Computed values

tetragonal Sc2SbTe (P4/mmm, tetragonal)
functional: r2SCAN+rVV10
states at the Fermi level: 0.47 per eV per atom

orthorhombic CaLa2Se4 (Cmcm, orthorhombic)
functional: r2SCAN+rVV10 shifted to the HSE06 gap
refractive index at long wavelengths: 2.49
electronic permittivity: 6.18
refractive index at 589 nm: 2.71
birefringence at long wavelengths: 0.050
birefringence at 589 nm: 0.091
onset of direct absorption at 1 per μm: 2.52 eV

monoclinic Mg4MnO5 (C2/m, monoclinic)
functional: r2SCAN+U
net magnetic moment: 0.0 μB per atom

cubic TmPd2In (Fm-3m, cubic)
functional: r²SCAN
elastic constant (C11): 157 GPa
elastic constant (C12): 103 GPa
elastic constant (C44): 52.5 GPa

tetragonal Mg9In2Bi (P4/mmm, tetragonal)
functional: r²SCAN
width of hyperbolic range: 0.00 eV
mean interband ε2 from 800 to 2500 nm: 39

tetragonal NbNiGe2 (P4/nmm, tetragonal)
functional: r²SCAN
plasma frequency: 2.65 eV
rms Fermi velocity: 3.25 ×10⁵ m/s
resistivity times mean free path: 24.8 ×10⁻¹⁶ Ω m²
lowest plasma frequency: 1.74 eV
highest plasma frequency: 3.00 eV
resistivity times mean free path along best axis: 20.3 ×10⁻¹⁶ Ω m²

C14H14Mn2N2O16P2 (P-1)
functional: r2SCAN+rVV10
Neel temperature: 3.5 K
mean field temperature: 8.7 K
Curie Weiss temperature: -8.6 K
magnon bandwidth: 0.91 meV
fastest magnon speed: 0.70 km/s

tetragonal CaAu4Al2 (I4/mmm, tetragonal)
functional: r²SCAN
absorption of a small sphere in water (400 to 700 nm): 18 μm²/μm³
absorption of a small sphere in water (700 to 1350 nm): 4.2 μm²/μm³

rhombohedral Mg2Sc3CrS8 (R-3m, rhombohedral)
functional: r²SCAN
electron mass (in the ab plane): 1.5 m_e
electron mass (along c): 1.6 m_e

cubic CaYZn2 (Fm-3m, cubic)
functional: r²SCAN
computed band gap: 0.0 eV

orthorhombic Cu3VSe2S2 (Cmm2, orthorhombic)
functional: r²SCAN
field gradient Vzz (V): 0.73 ×10²¹ V/m²
field gradient's asymmetry (V): 0.82
quadrupole coupling size (V): 0.914 MHz
highest NQR line (V): 0.182 MHz
field gradient Vzz (Se): -2.63 ×10²¹ V/m²
field gradient's asymmetry (Se): 0.17

monoclinic CrFe5Ni6 (C2/m, monoclinic)
functional: r²SCAN
magnetisation: 1.28 T
spin polarisation at Fermi level: -36 %

orthorhombic CaLuNi2Al4 (Amm2, orthorhombic)
functional: r²SCAN
colour CIELAB (L*): 77
colour CIELAB (a*): 1
colour CIELAB (b*): -2
colour CIELAB (C*): 2

orthorhombic CaHf2TeO8 (Cmmm, orthorhombic)
functional: r2SCAN+SOC
valence spin splitting: 0.00 meV
valence spin splitting coefficient α: 0.00 eV Å
conduction spin splitting: 0.00 meV
conduction spin splitting coefficient α: 0.00 eV Å

trigonal Mg2Rh3Sb (P-3m1, trigonal)
functional: r²SCAN
interband ε2 (3 eV): 11
interband ε2 (5 eV): 7.5

KVF6 (R-3)
functional: r²SCAN
electron mass (in the ab plane): 26 m_e
electron mass (along c): 34 m_e